Calculated properties

dissociation of adsorbed SiI2OC(CH3)(CHC(CH3)(O)) into adsorbed SiIOC(CH3)(CHC(CH3)(O)) and an adsorbed I atom on the Si-terminated (111) surface of NiSi2 / optB88-vdW//rev-vdW-DF2 (remark: the same calculation in rev-vdW-DF2 missed its lab check) / activation barrier relative to the adsorbed reactant 0.55 eV